Q: What does r2SCAN give for MgBe2Te3 (space group Cmc21) (temperature: 300)?
A: The lattice thermal conductivity along c at 300 K by the Boltzmann equation in r2SCAN is 18.33 W/(m K).